DFT results

crystal, symmetry, method, result
monoclinic Eu2O6S, C2/c, LAK, spin magnetic moment of Eu 6.06 Bohr magnetons; spin magnetic moment of O 0.19 Bohr magnetons
tetragonal ZnEu2Ge2OS6, P-42_1m, vdW-DF2, spin magnetic moment of Eu 6.71 Bohr magnetons